Calculated properties

formula & case & theory & remark & result \\
\hline
amorphous InGaZnO_x (In/Ga/Zn molar ratio 1/3/2) & O atom (neighbours Ga at 1.82 Å (which has 4 O), Ga at 1.88 Å (4 O), In at 2.11 Å (5 O)), defect-free, quenched sample 6, 1 eV broadening, energy scale calibrated to ZnO's measured peak & r²SCAN with a full core hole & not checked against measurements; a learned potential made the glass & peak cross-section of the O K-edge absorption (1st of 4 peaks) 1.10 Mb; peak cross-section of the O K-edge absorption (2nd of 4 peaks) 0.82 Mb; peak cross-section of the O K-edge absorption (3rd of 4 peaks) 0.61 Mb; peak cross-section of the O K-edge absorption (4th of 4 peaks) 0.37 Mb \\
underdense amorphous InGaZnO$_4$ of density 5.53 g/cm³ & O atom (neighbours Ga at 1.82 Å (which has 4 O), Ga at 1.86 Å (4 O), Zn at 2.02 Å (4 O); 2.41 Å from the defect) at an O vacancy (charge +2; the missing O was bonded to 3 Ga and 1 Zn; nearest metals Ga at 2.1 Å, Zn at 2.3 Å, Ga at 2.4 Å, Ga at 2.4 Å and Ga at 3.1 Å), 1 eV broadening, energy scale calibrated to ZnO's measured peak & LAK with a full core hole on r²SCAN geometries & not checked against measurements; a learned potential made the glass & peak cross-section of the O K-edge absorption (the only peak) 1.11 Mb \\
amorphous In-Ga oxide (In:Ga = 1:2) & mean spectrum of 8 random O atoms, defect-free, quenched sample 5, 1 eV broadening, energy scale calibrated to ZnO's measured peak & r²SCAN with half a core hole & not checked against measurements; a learned potential made the glass & peak cross-section of the O K-edge absorption (1st of 2 peaks) 0.94 Mb; peak cross-section of the O K-edge absorption (2nd of 2 peaks) 0.93 Mb \\
amorphous In-Ga mixed oxide with a molar In-to-Ga ratio of 3:1 & O atom (neighbours Ga at 1.86 Å (which has 4 O), In at 2.09 Å (5 O), In at 2.22 Å (5 O); 2.57 Å from the defect) at an O vacancy (charge 0; the missing O was bonded to 3 In and 1 Ga; nearest metals Ga at 1.6 Å, In at 2.0 Å, In at 2.3 Å, In at 2.7 Å and Ga at 3.4 Å), 1 eV broadening, energy scale calibrated to ZnO's measured peak & r²SCAN with half a core hole & not checked against measurements; a learned potential made the glass; it may ionize in a larger cell & peak cross-section of the O K-edge absorption (1st of 3 peaks) 1.00 Mb; peak cross-section of the O K-edge absorption (2nd of 3 peaks) 1.07 Mb; peak cross-section of the O K-edge absorption (3rd of 3 peaks) 0.72 Mb \\
amorphous In-Zn mixed oxide with a molar In-to-Zn ratio of 1:2 & O atom (of a hydroxyl; neighbours Zn at 1.96 Å (which has 5 O), Zn at 2.02 Å (4 O), Zn at 2.03 Å (4 O); H at 0.968 Å; 0.97 Å from the defect) at interstitial H (charge +1; as a hydroxyl; nearest metals Zn at 2.5 Å, Zn at 2.6 Å, Zn at 2.6 Å, Zn at 2.7 Å and Zn at 2.9 Å), 1 eV broadening, energy scale calibrated to ZnO's measured peak & r²SCAN with half a core hole & not checked against measurements; a learned potential made the glass & peak cross-section of the O K-edge absorption (1st of 3 peaks) 1.36 Mb; peak cross-section of the O K-edge absorption (2nd of 3 peaks) 0.81 Mb; peak cross-section of the O K-edge absorption (3rd of 3 peaks) 0.68 Mb \\
amorphous InGaZnO_x (In/Ga/Zn molar ratio 2/2/1) & O atom (of a hydroxyl; neighbours In at 2.09 Å (which has 5 O), In at 2.28 Å (6 O); H at 0.977 Å; 0.98 Å from the defect) at interstitial H (charge +1; as a hydroxyl; nearest metals In at 2.4 Å, In at 2.6 Å, Ga at 2.7 Å, In at 3.1 Å and In at 3.3 Å), 1 eV broadening, energy scale calibrated to ZnO's measured peak & r²SCAN with half a core hole & not checked against measurements; a learned potential made the glass; includes a lasting rearrangement of the glass & peak cross-section of the O K-edge absorption (1st of 3 peaks) 1.07 Mb; peak cross-section of the O K-edge absorption (2nd of 3 peaks) 0.99 Mb; peak cross-section of the O K-edge absorption (3rd of 3 peaks) 0.56 Mb \\
amorphous InGaZnO_x (In/Ga/Zn molar ratio 2/1/2) & O atom (neighbours Ga at 1.81 Å (which has 4 O), Zn at 2.00 Å (4 O), In at 2.11 Å (5 O)), defect-free, quenched sample 6, 1 eV broadening, energy scale calibrated to ZnO's measured peak & r²SCAN with half a core hole & not checked against measurements; a learned potential made the glass & peak cross-section of the O K-edge absorption (1st of 3 peaks) 0.92 Mb; peak cross-section of the O K-edge absorption (2nd of 3 peaks) 1.52 Mb; peak cross-section of the O K-edge absorption (3rd of 3 peaks) 0.41 Mb \\
amorphous InGaZnO_x (In/Ga/Zn molar ratio 2/1/3) & O atom (neighbours Ga at 1.93 Å (which has 4 O), Zn at 1.95 Å (4 O), Zn at 2.07 Å (4 O), In at 2.38 Å (6 O)), defect-free, quenched sample 6, rearranged to a lower form, 1 eV broadening, energy scale calibrated to ZnO's measured peak & LAK with a full core hole on r²SCAN geometries & not checked against measurements; a learned potential made the glass & peak cross-section of the O K-edge absorption (1st of 4 peaks) 1.43 Mb; peak cross-section of the O K-edge absorption (2nd of 4 peaks) 0.77 Mb; peak cross-section of the O K-edge absorption (3rd of 4 peaks) 0.35 Mb; peak cross-section of the O K-edge absorption (4th of 4 peaks) 0.36 Mb \\
amorphous In-Zn oxide (In:Zn = 5:1) & O atom (neighbours In at 2.01 Å (which has 5 O), In at 2.02 Å (5 O), In at 2.11 Å (6 O)), defect-free, quenched sample 7, rearranged to a lower form, 1 eV broadening, energy scale calibrated to ZnO's measured peak & LAK with a full core hole on r²SCAN geometries & not checked against measurements; a learned potential made the glass & peak cross-section of the O K-edge absorption (1st of 4 peaks) 0.81 Mb; peak cross-section of the O K-edge absorption (2nd of 4 peaks) 0.89 Mb; peak cross-section of the O K-edge absorption (3rd of 4 peaks) 0.64 Mb; peak cross-section of the O K-edge absorption (4th of 4 peaks) 0.34 Mb \\
amorphous Ga-Zn mixed oxide with a molar Ga-to-Zn ratio of 1:1 & O atom (neighbours Ga at 1.84 Å (which has 4 O), Zn at 1.99 Å (5 O), Zn at 2.05 Å (4 O), Zn at 2.11 Å (4 O)), defect-free, quenched sample 7, 1 eV broadening, energy scale calibrated to ZnO's measured peak & LAK with a full core hole on r²SCAN geometries & not checked against measurements; a learned potential made the glass & peak cross-section of the O K-edge absorption (1st of 3 peaks) 1.07 Mb; peak cross-section of the O K-edge absorption (2nd of 3 peaks) 0.63 Mb; peak cross-section of the O K-edge absorption (3rd of 3 peaks) 0.35 Mb \\
amorphous InGaZnO_x (In/Ga/Zn molar ratio 10/1/1) & O atom (neighbours In at 2.07 Å (which has 5 O), In at 2.18 Å (6 O), In at 2.18 Å (6 O); 1.93 Å from the defect) at an O vacancy (charge +2; the missing O was bonded to 4 In; nearest metals In at 2.1 Å, In at 2.2 Å, In at 2.5 Å, In at 2.7 Å and In at 3.0 Å), 1 eV broadening, energy scale calibrated to ZnO's measured peak & r²SCAN with a full core hole & not checked against measurements; a learned potential made the glass; includes a lasting rearrangement of the glass & peak cross-section of the O K-edge absorption (1st of 3 peaks) 1.14 Mb; peak cross-section of the O K-edge absorption (2nd of 3 peaks) 0.61 Mb; peak cross-section of the O K-edge absorption (3rd of 3 peaks) 0.43 Mb \\
amorphous In-Ga mixed oxide with a molar In-to-Ga ratio of 1:5 & O atom (neighbours Ga at 1.86 Å (which has 4 O), Ga at 1.93 Å (5 O), In at 2.06 Å (5 O); 3.76 Å from the defect) at an O vacancy (charge 0; the missing O was bonded to 3 Ga; nearest metals Ga at 1.5 Å, Ga at 1.6 Å, Ga at 2.3 Å, In at 3.5 Å and Ga at 3.7 Å), 1 eV broadening, energy scale calibrated to ZnO's measured peak & r²SCAN with half a core hole & not checked against measurements; a learned potential made the glass & peak cross-section of the O K-edge absorption (1st of 2 peaks) 1.35 Mb; peak cross-section of the O K-edge absorption (2nd of 2 peaks) 0.68 Mb \\
amorphous InGaZnO_x (In/Ga/Zn molar ratio 3/2/1) & O atom (neighbours Ga at 1.89 Å (which has 4 O), Zn at 2.05 Å (5 O), Ga at 2.08 Å (5 O), In at 2.14 Å (5 O)), defect-free, quenched sample 5, 1 eV broadening, energy scale calibrated to ZnO's measured peak & LAK with a full core hole on r²SCAN geometries & not checked against measurements; a learned potential made the glass & peak cross-section of the O K-edge absorption (1st of 2 peaks) 1.02 Mb; peak cross-section of the O K-edge absorption (2nd of 2 peaks) 1.09 Mb \\
amorphous In-Ga-Zn oxide (In:Ga:Zn = 3:1:2) & O atom (neighbours Ga at 1.90 Å (which has 5 O), Zn at 1.99 Å (4 O), Zn at 2.08 Å (5 O), In at 2.48 Å (6 O)), defect-free, quenched sample 5, 1 eV broadening, energy scale calibrated to ZnO's measured peak & LAK with a full core hole on r²SCAN geometries & not checked against measurements; a learned potential made the glass & peak cross-section of the O K-edge absorption (1st of 2 peaks) 1.28 Mb; peak cross-section of the O K-edge absorption (2nd of 2 peaks) 0.72 Mb \\
amorphous InGaZnO_x (In/Ga/Zn molar ratio 4/2/3) & O atom (neighbours In at 2.08 Å (which has 5 O), Zn at 2.17 Å (4 O), In at 2.17 Å (5 O), In at 2.23 Å (6 O); 2.51 Å from the defect) at an O vacancy (charge 0; the missing O was bonded to 1 In, 1 Ga and 2 Zn; nearest metals Ga at 1.5 Å, Zn at 1.7 Å, Zn at 2.1 Å, In at 2.4 Å and Zn at 3.4 Å), 1 eV broadening, energy scale calibrated to ZnO's measured peak & LAK with a full core hole on r²SCAN geometries & not checked against measurements; a learned potential made the glass & peak cross-section of the O K-edge absorption (1st of 4 peaks) 1.16 Mb; peak cross-section of the O K-edge absorption (2nd of 4 peaks) 0.52 Mb; peak cross-section of the O K-edge absorption (3rd of 4 peaks) 0.58 Mb; peak cross-section of the O K-edge absorption (4th of 4 peaks) 0.59 Mb \\
amorphous In-Zn oxide (In:Zn = 1:3) & O atom (of a hydroxyl; neighbours Zn at 2.09 Å (which has 4 O), In at 2.19 Å (6 O), In at 2.34 Å (6 O); H at 0.986 Å; 0.99 Å from the defect) at interstitial H (charge +1; as a hydroxyl; nearest metals Zn at 2.4 Å, Zn at 2.4 Å, Zn at 2.6 Å, In at 2.6 Å and In at 2.9 Å), 1 eV broadening, energy scale calibrated to ZnO's measured peak & r²SCAN with a full core hole & not checked against measurements; a learned potential made the glass & peak cross-section of the O K-edge absorption (1st of 2 peaks) 1.30 Mb; peak cross-section of the O K-edge absorption (2nd of 2 peaks) 1.31 Mb \\